| compound | space group | functional | Fermi energy range ΔEF between the two doping limits [eV] |
|---|---|---|---|
| Ag2ZnGeTe4 | No. 82 | derived from HSE06, and from the study of doping limits (r2SCAN+rVV10, against HSE06's band edges) | 0.51 |
| digallium pentatelluride | No. 87 | derived from HSE06, and from the study of doping limits (r2SCAN, against HSE06's band edges) | 1.12 |
| Sr4Se3S | No. 166 | derived from HSE06, and from the study of doping limits (r2SCAN+rVV10, against HSE06's band edges) | 5.02 |
| Cu2Al2TeS3 | No. 5 | derived from HSE06, and from the study of doping limits (r2SCAN, against HSE06's band edges) | 1.22 |